Simulation summary

ZrTiGe [P4/nmm]
functional: r2SCAN
density: 6.43 g/cm³
cohesive energy: 5.58 eV/atom
states at Fermi level: 0.447 per eV per atom

Ca3Y2Sc3Al4 [P4/mmm]
functional: r2SCAN
density: 2.84 g/cm³
cohesive energy: 3.69 eV/atom
states at Fermi level: 0.492 per eV per atom